When CuNi5Sc6 (Cmmm) is calculated with r2SCAN meta-GGA, the elastic constant C11 is 178 GPa, the elastic constant C12 is 78.0 GPa, the elastic constant C13 is 83.3 GPa, the elastic constant C22 is 178 GPa, the elastic constant C23 is 82.9 GPa and the elastic constant C33 is 174 GPa.